Within GGA-PBEsol, Cu₃TaSe₃Te (R3m) is found to have a hole mass (harmonic mean over directions) of 0.485 m_e, a shear modulus (Hill average) of 25.28 GPa, a Young's modulus (Hill average) of 62.56 GPa, an elastic constant C11 of 69.01 GPa and an elastic constant C12 of 20.28 GPa.
Within GGA-PBEsol, LaZrCo₂Ga₂ (P3̄m1) is found to have a lowest optical phonon at the zone centre (negative if imaginary) of 94.86 cm⁻¹.